DFT results

According to DFT-r2SCAN, the (100) face of tetragonal AlAs5In4 [#82] (14.2 Å slab) has a surface energy of 0.91 J/m².